First-principles data

Crystal  Space group  System  measured  Theory  Calculated energy gap [eV]
trigonal MgZnO2  P-3m1  -  Mg0.5Zn0.5O (alloy): band gap 4.5 eV (film)  LMBJ  3.93
rhombohedral InAl4PAs4  R3m  +1% (0001) biaxial strain  -  HSE06  1.61
SbOF  R-3m  -  -  r²SCAN  3.99
rhombohedral Mg2BeHgS4  R3m  -  -  HSE06  2.17
tetragonal Ag2BiGaS4  I-4  -  -  HSE06  2.29
La7Tl  Fm-3m  -  -  HSE06  0.00
monoclinic Sr2BaPbS4  P2/m  -  -  HSE06  3.17
tetragonal TaAs  I4_1md  uniaxial strain ∥ [001]: +1%  -  HISS  0.00
rhombohedral CsK2InCl6  R3  -  -  HSE06  5.24
tetragonal SrRuCuSi2  I-4m2  -  -  PBEsol  0.00
trigonal Ga2Al2N3As  P3m1  5 GPa  -  HSE06  0.00
Zn2SiO4  I-42m  -  Zn2SiO4 (willemite, R-3): band gap 5.4 eV  LDA  2.93